| formula | system | method | remark | result |
|---|---|---|---|---|
| atomic H adsorbed on bare diamond(100), with symmetric dimers (2×1) | surface coverage 0.99 /nm² | r²SCAN+rVV10 | - | length of the shortest adsorbate-to-surface H-C bond 1.09 Å |
| non-crystalline In–Ga–Zn oxide with [In]:[Ga]:[Zn] = 3:1:1 | In atom (bonded to 4 O; to 5 O without the defect; 2.58 Å from the defect) at an O vacancy holding one H (charge +1; as H on metal; the missing O was bonded to 3 In and 1 Ga; nearest metals Ga at 1.7 Å, In at 2.3 Å, In at 2.6 Å, In at 2.7 Å and In at 3.3 Å) | HSE06 on r²SCAN geometries | such values missed their lab check, which had only other elements; a learned potential made the glass | ¹¹⁵In quadrupole coupling C_Q (eQV_zz/h) 267 MHz |
| isolated system of one neutral iron atom and one neutral rhodium atom | head-on impact, CM-frame energies, lowest electronic state obtained | scalar-relativistic Hartree-Fock | not checked against measurements | closest-approach distance at 3000 eV 0.4242 Å |
| Re(0001) with 8.6×10¹⁴ O/cm² on its terrace | etch step *ReO2 + *O → ReO3(g) (the Re is an adatom, and takes O from the terrace), 1.05 nm^2 surface supercell | RPBE//r²SCAN+rVV10 | not checked against measurements; the open-shell product is less sure | ΔE_rxn including desorption of the products 2.81 eV; energy of the desorbed gaseous product relative to its adsorbed state 2.57 eV; negative of the adsorption energy of the gaseous product in its most stable adsorbed form found 2.67 eV |